PBEsol predicts that N substituting for O (site 1 of 3) in B-V2O5 (C2/c) (5% N) has a net spin moment of the cell of 1 μB and a largest spin moment on one atom of 0.540 μB.
r2SCAN+D3(BJ) gives a vanadium substitutional on hafnium (site 1 of 2) in trigonal Hf2 S5 Se3 Ti2 (P3m1, #156) (substituted fraction x = 1/8) (remark: doubtful: the moment doesn't fit the electron count, so bands are partly filled on this k-mesh) a net spin moment of the cell of 1.198 μB and a largest spin moment on one atom of 1.406 μB.
rVV10 gives an antimony substitutional on selenium in plumboselite (Pb3SeO5) (substituted fraction x = 1/4) a net spin moment of the cell of 1 μB and a largest spin moment on one atom of 0.198 μB.
HSE12s gives a sulfur substitutional on nitrogen in hexagonal Ba3 Fe1 N3 (P6_3/m, #176) (substituted fraction x = 1/12) a net spin moment of the cell of 0.973 μB.